Computed values

Zn4HfSiO8 [I-4], neutral Zn interstitial, 28-atom cell
functional: DFT-PBEsol
largest shift of a host atom: 1.203 Å